DFT results

Crystal, Space group, Theory, Result
RbK2UF6, R3, r2SCAN+U, U magnetic moment 2.47 Bohr magnetons
Rb3LiPu2Se6, C2/m, r2SCAN+rVV10, Pu magnetic moment 4.25 Bohr magnetons